zinc-blende GaAs (F-43m), Ga on As's site next to N on As's site, charge +1, spin 1/2, about C1 symmetry, nucleus: As with 4 Ga at 2.45 to 2.47 Å, 3.83 Å from the atom with the most spin by DD-PBE0 on HSE06 geometries (remark: the isotropic part lacks core polarization) => isotropic ⁷⁵As hyperfine coupling a 25.8 MHz, axial ⁷⁵As hyperfine coupling b (A∥ = a + 2b) 16.5 MHz